Simulation summary

## Hf2ZrTi3H6 in Pm
DFT (PBEsol) results
remark: doubtful: it includes the strain energy of another functional's geometry
mixing energy relative to ZrTiH2 and HfTiH2 in the Pm structure: 1.786 meV atom⁻¹